* Na2AuSb (Cmcm): HSE06 computed E_g (direct) 0.72 eV, computed band gap including spin-orbit coupling 0.55 eV